[WC] Pd2PtSn4 (C2/m): calculated Eg = 0.00 eV
[r2SCAN] Y2C3N6 (C2/m), +2.4% biaxial strain in the (001) plane, other dimensions held: calculated Eg = 2.83 eV
[HISS] RuPd4NiSi3 (Amm2): calculated Eg = 0.00 eV
[HISS+SOC] W3Si2 (P4/mbm), -2% biaxial strain in the (001) plane: calculated Eg = 0.00 eV
[GLLB-SC] I2Br (C2), +1% uniaxial strain along [100]: calculated Eg = 2.15 eV
[r2SCAN+D3(BJ)] C6H3Cl3 (C2/c), -0.8% biaxial strain in the (001) plane: calculated Eg = 3.88 eV
[PBEsol] ordered NiGe1.5Si0.5 (Aem2), at 3 GPa: calculated Eg = 0.00 eV
[HSE06] rhombohedral chromium(III) selenide: calculated Eg = 0.00 eV
[TPSSh] NaSrSb (P6_3/mmc), +1% uniaxial strain along [1-100]: calculated Eg = 0.33 eV
[PBEsol] Ba3Ag3AlCd2Ge6 (F222): calculated Eg = 0.00 eV
[LDA] Hf2MnIr2NiAl2 (P-4m2), on the lattice of Ti2MnIr2NiAl2: calculated Eg = 0.00 eV
[PBEsol] Fe3Ni7 (C2/m), +4.5% biaxial strain in the (001) plane, other dimensions held: calculated Eg = 0.00 eV
[HSE06] Be4CdS5 (P3m1): calculated Eg = 2.12 eV
[r2SCAN+D3(BJ)] BaCuBiS3 (P21/m), -0.75% uniaxial strain along [010]: calculated Eg = 1.20 eV
[r2SCAN] KTlZn2As2 (P-3m1): calculated Eg = 0.88 eV
[r2SCAN] CsRbNaYCl6 (F-43m): calculated Eg = 5.65 eV
[HSE06] Ru2CoPtNi2 (P4mm), on the lattice of Fe2CoPtNi2: calculated Eg = 0.00 eV
[LDA] Sc6S2Se2Te5 (C2/m): calculated Eg = 0.49 eV
[HSE06] Ru7Ni (Pmmm): calculated Eg = 0.00 eV
[HSE03] SrBi2O4 (C2/m): calculated Eg = 3.47 eV
[HSE06] Ir3PtNi2 (P3m1): calculated Eg = 0.00 eV
[BLYP] PtGe3Ni2Si3 (Amm2): calculated Eg = 0.00 eV
[PBE0] Ga3Al3P4N2 (P3m1), -2.4% biaxial strain in the (11-20) plane: calculated Eg = 1.38 eV
[PBEsol] YLuTi2O6 (P-3m1), on the lattice of YLuAl2O6: calculated Eg = 0.00 eV
[HSE06] Mn5CoNi (R3m), +1% biaxial strain in the (0001) plane: calculated Eg = 0.00 eV
[r2SCAN] LiCd2InSe4 (I-42m), +3% biaxial strain in the (001) plane, other dimensions held: calculated Eg = 1.47 eV
[HSE06] Rb4AuI2Cl (Cmmm): calculated Eg = 3.70 eV
[GW (G0W0 from r2SCAN)] Nb2MoO8 (Cmm2), -2.4% uniaxial strain along [010]: calculated Eg = 2.77 eV
[LDA] WRu2Co (Pmm2), on the lattice of NbRu2Co: calculated Eg = 0.00 eV
[SOGGA] NiGaSe2 (Pmn2_1): calculated Eg = 0.00 eV
[HSE06] CuSn2Sb3 (Cm): calculated Eg = 0.00 eV
[PBEsol] Rb2TiWN4 (I-4), +2% biaxial strain in the (001) plane: calculated Eg = 1.71 eV